Computed values

| Compound | System | Method | Remark | Result |
|---|---|---|---|---|
| clean Si(001)-2×1, strained by +3.0% in its plane | reaction SiH3CH3(g) → SiH2CH3* + H* (dissociative adsorption) at the two atoms of one dimer (bare Si and bare Si), 2.51 nm² cell | transition-state theory on r²SCAN+rVV10 | this method missed its lab check on barriers | log10 r (r in s⁻¹ per free site), from the gas phase at 1 Torr and 400 °C 4.1; log10 r (r in s⁻¹ per free site), from the gas phase at 1 Torr and 600 °C 3.6; log10 r (r in s⁻¹ per free site), from the gas phase at 1 Torr and 800 °C 3.4; log10 r (r in s⁻¹ per free site), from the gas phase at 1 Torr and 1000 °C 3.2; base-10 logarithm of the rate constant (s⁻¹) at 400 °C, with the adsorbed state as the initial state 10.6; base-10 logarithm of the rate constant (s⁻¹) at 600 °C, with the adsorbed state as the initial state 11.0 |
| hydroxylated α-cristobalite SiO2(101) with 4.9 single silanols per nm² | etch step (*CH2)2(*O)SiF + H(g) → (*CH2)(*O)SiF• + *CH3 (H• breaking the Si-C back bond, from the C side; CH2 in place of two of the site's O neighbours), surface unit cell of 1.63 nm² | transition-state theory on rev-vdW-DF2//r²SCAN+rVV10 | r2SCAN+rVV10 missed its lab check on barriers; semilocal DFT tends to lower or remove radicals' barriers | log10 r (r in s⁻¹ per free site) from the gas phase at 1 Torr, 25 °C -12.2; log10 r (r in s⁻¹ per free site) from the gas phase at 1 Torr, 250 °C -4.8; log10 r (r in s⁻¹ per free site) from the gas phase at 1 Torr, 600 °C -0.8 |